Computed values

## NiCu2Au in P2/m
LDA results
avg. distance from Cu to its 12 NNs: 2.594 angstrom
avg. distance from Au to its 12 NNs: 2.588 angstrom

## orthorhombic PtCoCuNi5 intermetallic in I212121
PBE results
avg. distance from Cu to its 12 NNs: 2.553 angstrom

## monoclinic Ag2CuNiAu4Sn4 in C2/m
PBE results
avg. distance from Cu to its 12 NNs: 2.882 angstrom
avg. distance from Ni to its 12 NNs: 2.876 angstrom

## Cu2Ag3Al in P2/m
PBE results
avg. distance from Cu to its 12 NNs: 2.808 angstrom
avg. distance from Ag to its 12 NNs: 2.811 angstrom